Simulation summary

Task: estimate the r²SCAN result for S diffusion in bulk hcp Ru (remark: this method missed its lab check).
Answer: migration barrier of the pair of substitutional S and a vacancy on Ru sites 1.63 eV and migration barrier of the S interstitial or interstitialcy 0.90 eV